Formula & Space group & Method & Shear elastic modulus [GPa] & Young's modulus of elasticity [GPa] \\
\hline
triclinic Y₁₁GeW₁₂O₄₈ & P1, no. 1 & r2SCAN+U & 56 & 143 \\
trigonal TlCa₃InTe₄ & P3̄m1, no. 164 & DFT (r2SCAN) & 20 & 48 \\
triclinic Cs₉K₃Mn₂W₄O₂₄ & P1̄, no. 2 & r2SCAN+U & 12 & 32 \\
cubic Cu₃Ga₂W₂O₁₂ & Pn3̄, no. 201 & r2SCAN+U & 111 & 285 \\
beta-lutetium orthoborate & - & DFT (r2SCAN) & 70 & 184 \\
monoclinic ScTi₃Sn₇SbO₁₆ & C2/m, no. 12 & DFT-PBEsol & 22 & 59 \\
hexagonal ThPt₃ & P6₃/mmc, no. 194 & DFT (r2SCAN) & 44 & 122 \\
monoclinic CuAlO(AsO₄) & P2₁/m, no. 11 & r2SCAN+U+rVV10 & 32 & 79 \\